First-principles data

Formula; Method; Remark; Formation energy w.r.t. CH4(g) + H2(g) [eV]
CH3CHC adsorbed on N/Ti-terminated TiN(100); rev-vdW-DF2; this method missed its lab check; 3.74